We ran HSE06 on r2SCAN geometries (VASP) on gallium on a germanium site at a coherent twin boundary (CTB) on (111) in germanium (space group Fd-3m, No. 227) (charge state 0, carrier included as in heavily doped material, relative to the bulk site) (remark: not checked against measurements; the cell has little or no gap) and found that its E<sub>site</sub> at d = 1.2 Å from the fault center (hexagonal layer) is -0.008 eV, its site energy at 2.1 Å from the fault center (cubic stacking) is -0.002 eV and its site energy at 4.5 Å from the fault center (cubic stacking) is -0.004 eV. When interstitial Pd at the extrinsic stacking fault on (111) in Si (space group Fd-3m) (charge 0, relative to its lowest site in the bulk) is calculated with r2SCAN (VASP) (remark: not checked against measurements), the site energy at 0.4 Å from the fault center with 4 Si neighbors is 0.000 eV, the site energy at 2.1 Å from the fault center with 6 Si neighbors is -0.060 eV, the site energy at 3.1 Å from the fault center with 8 Si neighbors is 0.028 eV and the site energy at 12.2 Å from the fault center with 4 Si neighbors is 0.001 eV. When O on Si's site at the stacking fault (4,1) on (0001) in SiC (space group P63mc) (4H polytype, Zhdanov numbers counted towards the Si face, charge 0, relative to its hexagonal site in the bulk) is calculated with r2SCAN (VASP) (remark: not checked against measurements), the segregation energy in a cubic-stacked layer 0.3 Å from the fault centre towards the cation face is 0.007 eV, the E<sub>site</sub> (cubic stacking, 2.2 Å from the fault midplane toward the anion face) is 0.013 eV, the segregation energy in a hexagonally stacked layer 2.8 Å from the fault centre towards the cation face is -0.011 eV, the E<sub>site</sub> (cubic stacking, 4.7 Å from the fault midplane toward the anion face) is 0.017 eV and the E<sub>site</sub> (cubic stacking, 9.8 Å from the fault midplane toward the anion face) is 0.034 eV. We ran PBEsol on rescaled r2SCAN geometries (VASP) on Ge substituting for Ga at the (110) antiphase boundary in gallium(III) phosphide (space group F-43m, No. 216) (laterally shifted from the ideal geometry, q = +1, referenced to the corresponding bulk site) (remark: not checked against measurements; the reference site may not be converged) and found that its E<sub>seg</sub> (0.9 Å from the fault midplane, coordinated by 3 P + 1 Ga) is -0.340 eV and its site energy at 2.9 Å from the fault center with 4 P neighbors is 0.059 eV. When Se substituting for As at the (110) antiphase boundary in gallium(III) arsenide (space group F-43m, No. 216) (laterally shifted from the ideal geometry, q = +1, referenced to the corresponding bulk site) is calculated with PBEsol on rescaled r2SCAN geometries (VASP) (remark: not checked against measurements), the E<sub>seg</sub> (1.1 Å from the fault midplane, coordinated by 1 As + 3 Ga) is 0.350 eV and the site energy at 3.0 Å from the fault center with 4 Ga neighbors is -0.042 eV. We ran r2SCAN (VASP) on Ga substituting for Al at an intrinsic stacking fault (ISF) on (111) in aluminum (space group Fm-3m, No. 225) (relative to the bulk site) (remark: not checked against measurements) and found that its E<sub>site</sub> at d = 1.2 Å from the fault center (hexagonal layer) is -0.030 eV, its site energy at 3.5 Å from the fault center (cubic stacking) is 0.009 eV, its site energy at 5.8 Å from the fault center (cubic stacking) is -0.010 eV and its site energy at 10.4 Å from the fault center (cubic stacking) is 0.002 eV.